First-principles data

Within ωB97M-V//ωB97X-D3(BJ), the gas-phase dissociative electron attachment e⁻ + Rh(Me-amd)2 → Rh(Me-amd) + Me-amd⁻ (Me-amd: N,N'-dimethylacetamidinato) (remark: not checked against measurements; a ground state's spin is unsure) is found to have a thermochemical onset at 0 K of 2.18 eV.
the CO⁺ + RuH2(CO)2 + 2e⁻ fragmentation channel of gas-phase RuH2(CO)3 under electron impact was studied in ωB97M-V//ωB97X-D3(BJ) (remark: not checked against measurements), where its thermochemical onset at 0 K equals 15.69 eV.
the gas-phase dissociative ionization e⁻ + CuCl(CO) → CuCl + CO⁺ + 2 e⁻ was studied in r²SCAN-D4//ωB97X-D3(BJ) (remark: not checked against measurements), where its thermochemical onset at 0 K equals 16.10 eV.
dissociative ionization of gaseous AgCl(N2) to AgCl⁺ + N2 + 2e⁻ by electron impact was studied in ωB97M-V//ωB97X-D3(BJ) (remark: not checked against measurements), where its thermochemical onset at 0 K equals 10.30 eV.
Within r²SCAN-D4//ωB97X-D3(BJ), the gas-phase ion-pair formation e⁻ + Ta(NEt)Cl3 → Ta(NEt)Cl2⁺ + Cl⁻ + e⁻ (remark: not checked against measurements) is found to have a thermochemical onset at 0 K of 9.10 eV.
Within PBE0-D3(BJ)//ωB97X-D3(BJ), the gas-phase dissociative ionization e⁻ + n-C3F7I → n-C3F7⁺ + I + 2 e⁻ (parent molecule: heptafluoro-1-iodopropane) is found to have a thermochemical onset at 0 K of 11.28 eV.
Within B2GP-PLYP-D3(BJ)//ωB97X-D3(BJ), the gas-phase dissociative electron attachment e⁻ + Ru(allyl)(CO)3 → Ru(CO)3 + allyl⁻ (remark: not checked against measurements) is found to have a thermochemical onset at 0 K of 2.20 eV.
the gas-phase dissociative ionization e⁻ + Si(OH)(OtBu)3 → Si(OH)(OtBu)2 + OtBu⁺ (rearranged) + 2 e⁻ was studied in B2GP-PLYP-D3(BJ)//ωB97X-D3(BJ) (remark: not checked against measurements), where its thermochemical onset at 0 K equals 11.26 eV.
Within CCSD(T)//ωB97X-D3(BJ), the gas-phase dissociative ionization e⁻ + PtMe3(OH) → PtMe2(OH)⁺ + CH3 + 2 e⁻ (remark: not checked against measurements) is found to have a thermochemical onset at 0 K of 10.05 eV.
the gas-phase dissociative electron attachment e⁻ + WCl5(NHMe2) → WCl4(NHMe2) + Cl⁻ was studied in PBE0-D3(BJ)//ωB97X-D3(BJ) (remark: not checked against measurements), where its thermochemical onset at 0 K equals -0.78 eV.
the gas-phase EI fragmentation pathway SiH2Cl + e⁻ → SiHCl + H⁺ + 2e⁻ was studied in B2GP-PLYP-D3(BJ)//ωB97X-D3(BJ) (remark: not checked against measurements), where its thermochemical onset at 0 K equals 16.09 eV.
Within PBE0-D3(BJ)//ωB97X-D3(BJ), the gas-phase dissociative electron attachment e⁻ + SiF2(NHMe) → SiF2 + NHMe⁻ (remark: not checked against measurements) is found to have a thermochemical onset at 0 K of 2.09 eV.